Calculated properties

At the MACE-MPA-0 (machine-learned potential) level, Ga4AlN3P2 [R3m, No. 160] shows a K0 of 102 GPa.
At the MACE-MPA-0 (machine-learned potential) level, BaSr3Cu2O6 [C2] shows a K0 of 93 GPa.
According to PET-OMat-S (machine-learned potential), TaNiSi [F-43m] has a K0 of 197 GPa.
According to SevenNet-0+D3(BJ) (machine-learned potential), magnesium tin oxide (MgSn3O4) [I4mm, No. 107] has a K0 of 26 GPa.